OFR2 run on (010)-oriented WHg2TlF6 surface (Immm, no. 71), 7.8-Å-thick slab (remark: doubtful: it includes the strain energy of another functional's geometry) finished: specific surface energy = 0.10 J m-2